With PET-MAD-S 1.6 (machine-learned potential), we obtain for Ba2ZrTiO6 in P4/mmm, No. 123 (+3% uniaxial strain along [110]) a volume per atom of 14.0 Å³ per atom.
With HSE06@PBE, we obtain for Mg3Y2As4 in P-43m, No. 215 (+1.5% biaxial strain in the (001) plane) a calculated minimum direct energy gap of 2.322 eV.
Calculations on InGa5P5As in P3m1 (-1% uniaxial strain along [0001]) with PBE yield a frequency of the lowest Γ-point optical mode (negative values denote imaginary frequencies) of 41.92 cm⁻¹.
Calculations on ScIn3O6 in R-3 with WC (remark: doubtful) yield a directionally averaged hole effective mass (harmonic mean) of 2.364 m_e.
Calculations on a sheet of ZrSn3S8 (+1.2% biaxial strain in its plane) with LDA yield a VBM depth below vacuum of 6.87 eV.
Calculations on Zn4SnSiO8 in F-43m, No. 216 with r2SCAN yield an effective mass of electrons of 0.27 m_e.
With SevenNet-l3i5 (machine-learned potential), we obtain for PbGe2SiO8 in P2, No. 3 (remark: without LO-TO splitting) an ω_max(Γ) of 776 cm⁻¹.
With MACE-MPA-0 (machine-learned potential), we obtain for SnMg3Hf4O12 in Im-3, No. 204 a frequency of the lowest Γ-point optical mode (negative values denote imaginary frequencies) of -120.2 cm⁻¹.
Calculations on CuCd in Pm-3m (+1.5% biaxial strain in the (001) plane) with PBEsol yield an electronic DOS in a window of about ±0.2 eV centered on the Fermi energy of 0.257 states/eV per atom, an average Fermi velocity of 14.03 10⁵ m/s and a direction-averaged in-plane stress σ_ip (positive for tension) of 0.379 GPa.
With PBE, we obtain for Pb2HfSnO6 in P4/mmm, No. 123 a volume per atom of 14.2 Å³ per atom.
Calculations on Fe3AsO7 in R3m (spins ferromagnetic) with PBE+U yield a largest atomic spin magnetic moment of 3.881 μ_B.
With r2SCAN+rVV10, we obtain for YGa2N3 in P-3m1 a directionally averaged hole effective mass (harmonic mean) of 0.712 m_e.
Calculations on Ge2SiN4 in R3m, No. 160 with PBEsol yield a formation enthalpy of -0.41 eV per atom.
With PBE, we obtain for FeAg7As4 in C2/c a largest atomic spin magnetic moment of 2.830 μ_B.
Calculations on MoWS2Se2 in P-6m2 (+0.75% biaxial strain in the (0001) plane) with PBE+D3(BJ) yield a directionally averaged hole effective mass (harmonic mean) of 0.722 m_e, an E_strained − E_unstrained of 1.532 meV/atom and a direction-averaged in-plane stress σ_ip (positive for tension) of 1.899 GPa.
With r2SCAN, we obtain for Cs2AuBiI6 in P4/mmm, No. 123 a theoretical density of 5.276 g/cm3, a mean nearest-neighbour (NN) spacing of 3.225 Å, an a of 6.014 Å, a c lattice constant of 12.47 Å and an average of the 6 shortest interatomic distances from the Bi site of 3.032 Å.